DFT results

formula; space group; system; functional; remark; result
SrLiCu2; R-3m; -; r2SCAN meta-GGA; -; "basal-plane ρe-ph at 300 K 9.880 μΩ·cm; phonon resistivity ρph parallel to c at T = 300 K 18.23 μΩ·cm; λe-ph 0.211; electron MFP at 300 K 16.22 nm"
Au3VSSe3; R3m; -; r²SCAN+rVV10; -; atomic volume 26 Å3/atom
ordered InAs0.8Sb0.2; I-4; +1.2% shear strain between [001] and [110]; DFT (PBEsol); without LO-TO splitting; highest-frequency Γ mode without LO–TO splitting 218 cm⁻¹
Zr2Tl; I4/mmm; -; r2SCAN meta-GGA; -; lowest ω_opt(Γ) (< 0 if imaginary) 117.1 cm⁻¹
HfZrV10; C2/m; +1.6% biaxial strain in the (001) plane; r2SCAN meta-GGA; -; atomic volume 15 Å3/atom
PdAuZn; I4mm; +0.75% biaxial strain in the (001) plane; HSE06 hybrid DFT; -; lowest ω_opt(Γ) (< 0 if imaginary) 100.9 cm⁻¹
B33 NiTi; Cmcm; -; DFT (PBEsol); without LO-TO splitting; highest-frequency Γ mode without LO–TO splitting 253 cm⁻¹
Ca2MgCo2; Immm; on the lattice of Ca2MgRh2; r2SCAN meta-GGA; -; calculated Eg 0.0 eV
ScGa2AlSb4; C2/m; -; MACE-MPA-0 (machine-learned potential); -; atomic volume 24 Å3/atom
I2Br; C2; -; HSE12s+SOC; -; calculated Eg 1.9 eV
MgTl2SnS4; I-42m; -; DFT (PBEsol); -; formation energy from the elements -0.6 eV/atom
Rb2AuH5; I4mm; -; RPA@r²SCAN; -; formation energy from the elements -0.1 eV/atom